First-principles data

We ran r2SCAN on a-ZrO₂ with a Mn₃Co overlayer (remark: a learned potential made the glass) and found that its work function of the parted electrode is 4.41 eV and its unrelaxed work of separation is 2.85 J/m².

When a-HfSiO₄ with a Ca₃Mn overlayer is calculated with r2SCAN (remark: a learned potential made the glass), the work function of the parted electrode is 2.73 eV.

When a-Al₂O₃ with a TiY overlayer is calculated with r2SCAN (remark: a learned potential made the glass), the work function of the parted electrode is 2.96 eV and the unrelaxed work of separation is 3.81 J/m².

When Ni3Ir on amorphous Al2O3 is calculated with r2SCAN (remark: a learned potential made the glass), the work function of the parted electrode is 4.42 eV and the unrelaxed work of separation is 1.65 J/m².

We ran r2SCAN on a-Al₂O₃ with a Cd₃Au overlayer (remark: a learned potential made the glass) and found that its work function of the parted electrode is 3.88 eV and its unrelaxed work of separation is 0.664 J/m².

When CaIr on amorphous Al2O3 is calculated with r2SCAN (remark: a learned potential made the glass), the work function of the parted electrode is 2.65 eV and the unrelaxed work of separation is 2.10 J/m².

When Al3Ta on amorphous ZrO2 is calculated with r2SCAN (remark: a learned potential made the glass), the work function of the parted electrode is 4.19 eV and the unrelaxed work of separation is 2.06 J/m².

When a-Al₂O₃ with a Ta₃Mo overlayer is calculated with r2SCAN (remark: a learned potential made the glass), the work function of the parted electrode is 3.91 eV and the unrelaxed work of separation is 2.74 J/m².

We ran r2SCAN on a-HfO₂ with an Al₃Nb overlayer (remark: a learned potential made the glass) and found that its work function of the parted electrode is 4.24 eV and its unrelaxed work of separation is 2.03 J/m².

When a-ZrO₂ with a Co₃Ir overlayer is calculated with r2SCAN (remark: a learned potential made the glass), the work function of the parted electrode is 4.45 eV and the unrelaxed work of separation is 2.15 J/m².

When Pt3Mo on amorphous HfO2 is calculated with r2SCAN (remark: a learned potential made the glass), the work function of the parted electrode is 4.89 eV and the unrelaxed work of separation is 1.80 J/m².

We ran r2SCAN on a-Al₂O₃ with a Pt₃In overlayer (remark: a learned potential made the glass) and found that its work function of the parted electrode is 4.79 eV and its unrelaxed work of separation is 1.07 J/m².

We ran r2SCAN on a-Al₂O₃ with an AlCo overlayer (remark: a learned potential made the glass) and found that its work function of the parted electrode is 4.15 eV and its unrelaxed work of separation is 1.94 J/m².

We ran r2SCAN on a-Al₂O₃ with a WZr overlayer (remark: a learned potential made the glass) and found that its work function of the parted electrode is 3.32 eV and its unrelaxed work of separation is 3.36 J/m².

When a-HfSiO₄ with a Nb overlayer is calculated with r2SCAN (remark: a learned potential made the glass), the work function of the parted electrode is 3.69 eV and the unrelaxed work of separation is 2.27 J/m².

We ran r2SCAN on a-HfO₂ with a CoZr overlayer (remark: a learned potential made the glass) and found that its work function of the parted electrode is 3.37 eV and its unrelaxed work of separation is 3.40 J/m².